DFT results

At the r2SCAN meta-GGA level, CsK2InO3 in C2/m, No. 12 shows a hole mass mh at 10 degrees from [10−1] of 11 m0, a mh* (∥ b) of 12 m0 and a hole mass mh at 7 degrees from [101] of 17 m0. According to r2SCAN meta-GGA, RbGd(SO4)2·H2O in P21/c, No. 14 has a mh* (∥ b) of 26 m0, a hole mass mh at 7 degrees from [101] of 27 m0 and a hole mass mh at 8 degrees from [10−1] of 50 m0. According to r²SCAN+rVV10, tristrontium diarsenide in Pnma, No. 62 has a mh* (∥ b) of 0.70 m0, an effective mass of holes in the a direction of 1.2 m0 and a mh* (∥ c) of 1.2 m0. According to r²SCAN+rVV10, PrTbH2Br4 in P-6m2, No. 187 has a hole eff. mass (ab plane) of 2.2 m0 and a mh* (∥ c) of 3.2 m0. According to r²SCAN+rVV10, C10H19Br2N3 in P21, No. 4 has a mh* (∥ b) of 11 m0 and a hole effective mass at 2 degrees from the crystallographic c direction of 26 m0. According to r²SCAN+rVV10, AcSbOSe2 in P4/nmm, No. 129 has a hole eff. mass (ab plane) of 0.037 m0 and a mh* (∥ c) of 35 m0. At the r2SCAN meta-GGA level, Bi2GaAlO6 in P21/c, No. 14 shows a m* of holes at 2° from the normal to (001) of 1.1 m0, a mh* (∥ b) of 1.2 m0 and a mh* (2° from a) of 4.2 m0. At the r²SCAN+U level, FeNpO4 in P21/c shows a m*h (∥ [101]) of 1.9 m0 and a hole mass mh at 5 degrees from [10−1] of 49 m0. According to r2SCAN meta-GGA, Fr3Rb2AtO6 in C2/m, No. 12 has a hole mass mh at 2 degrees from [101] of 2.7 m0, a hole mass mh at 2 degrees from [10−1] of 11 m0 and a mh* (∥ b) of 43 m0. According to r²SCAN+rVV10, AuSbS2 in P-1, No. 2 has a m* of holes at 23° from the normal to (001) of 0.32 m0, a hole mass mh at 9 degrees from [110] of 1.9 m0 and a hole mass mh at 18 degrees from [1−1−1] of 3.7 m0. At the r2SCAN meta-GGA level, wurtzite-derived Mg2SbN3 shows a mh* (∥ c) of 0.43 m0, a mh* (∥ b) of 4.2 m0 and an effective mass of holes in the a direction of 5.3 m0. According to r2SCAN meta-GGA, CsBi4F13 in I-4 has a hole eff. mass (ab plane) of 11 m0 and a mh* (∥ c) of 4.7 m0. At the r²SCAN+rVV10 level, C18H18Bi2Br6S4 in P-1, No. 2 shows a hole mass mh at 10 degrees from [1−1−1] of 1.2 m0 and a mh at 21° to the (100) plane normal of 14 m0. At the r2SCAN meta-GGA level, Cs2HfTe3O12 in R-3m, No. 166 shows a hole eff. mass (ab plane) of 5.9 m0 and a mh* (∥ c) of 1.5 m0. At the r2SCAN meta-GGA level, dibismuth trisulfate in C2/c, No. 15 shows a mh* (∥ b) of 2.1 m0, a hole effective mass at 13 degrees from the crystallographic c direction of 3.4 m0 and a mh at 13° to the (100) plane normal of 7.2 m0. According to r²SCAN+U, Y5Co2O12 in P1, No. 1 has a mh* (15° from a) of 2.4 m0, a m* of holes at 17° from the normal to (001) of 11 m0 and an effective mass of holes at 10° to the ac-plane normal of 21 m0.